DFT results

We ran r2SCAN on LiAgO [I4/mmm, #139] (initial symmetry I-4m2) and found that its energy relative to the R3m phase is -232.0 meV per atom.
When RhO2 [P42/mnm] (+2.25% uniaxial strain along [110]) is calculated with PBEsol, the DOS within ~0.2 eV of E_F is 0.612 states/eV per atom, the energy difference ΔE with respect to the unstrained lattice is 6.212 meV per atom and the σ (uniaxial, tension positive) is 8.789 GPa.
We ran PBEsol on Co3Pd [C2/m] (+0.75% biaxial strain in the (001) plane) and found that its DOS within ~0.2 eV of E_F is 1.008 states/eV per atom, its spin polarization ratio near the Fermi energy is -72.10 % and its largest single-site spin moment (m_max) is 1.739 μB.
We ran rev-vdW-DF2 on SnGe3S4 [Pm, #6] and found that its enthalpy of formation is -0.44 eV atom⁻¹.